Simulation summary

Compound & Symmetry & System & Functional & Remark & Result \\
\hline
Ni₂Cu₅Al & Pbam, No. 55 & neutral antisite aluminum on the nickel sublattice, 32-atom host supercell, chemical potentials taken from the elemental phases & r²SCAN & - & ΔE_f 0.08 eV \\
Hf₂Ni₃Cu₄ & C2/m, No. 12 & (001)-oriented surface, slab thickness = 6.0 Å & vdW-DF-C09 & - & calculated VBM–CBM gap 0.00 eV \\
Cs2PtH4 & P42/mnm & (100) surface, 12.2 Å film & HSE12s & - & electron affinity (EA) 0.98 eV \\
CoGa₂Al₆ & Immm, No. 71 & (001)-oriented surface, slab thickness = 12.5 Å & MACE-MPA-0 (machine-learned potential) & - & surface formation energy 0.82 J m-2 \\
CsAgSiAs2 & C2/m & neutral As vacancy, 30-atom cell, from the pure elements & LDA & doubtful: it includes the strain energy of another functional's geometry & ΔE_f 2.04 eV \\
Ti₄FeRh & P4/mmm, No. 123 & (110)-oriented surface, slab thickness = 8.5 Å & vdW-DF2 & - & D(E) averaged from about 0.2 eV below to about 0.2 eV above E_F 1.114 states/eV per atom \\
PtSSe & P3̄m1, No. 164 & 2D sheet, layer count 4 & r²SCAN & - & electron affinity (EA) 4.28 eV \\
MnWIr₆ & P6̄m2, No. 187 & - & HSE & not the ground state & calculated VBM–CBM gap 0.00 eV \\
Cu₃Ge & Pm3̄m, No. 221 & (311)-oriented surface, slab thickness = 6.6 Å & r²SCAN & - & D(E) averaged from about 0.2 eV below to about 0.2 eV above E_F 0.332 states/eV per atom \\
Cs₂CaClI₃ & Immm, No. 71 & (010)-oriented surface, slab thickness = 6.0 Å & GGA-PBEsol & - & electron affinity (EA) 1.62 eV \\
ScPd₄Ga₂Al & R3̄m, No. 166 & - & r²SCAN & - & lattice constant a 4.404 Å; c-axis length 21.68 Å; crystallographic density D_x 8.717 g cm⁻³; ⟨d_NN⟩ 2.610 Å; min. internuclear distance 2.511 Å \\
Sn₃AsTe₂ & I4/mmm, No. 139 & (110)-oriented surface, slab thickness = 12.1 Å & r²SCAN-L & doubtful & D(E) averaged from about 0.2 eV below to about 0.2 eV above E_F 0.443 states/eV per atom \\